Simulation summary

| Formula | System | Method | Cl–Mo–O angle [deg] | Oxygen–molybdenum–oxygen angle [deg] |
|---|---|---|---|---|
| gaseous MoO2ClBr⁻ | doublet, anion of: bromochlorodioxomolybdenum | ωB97X-D3(BJ) | 111 | 117 |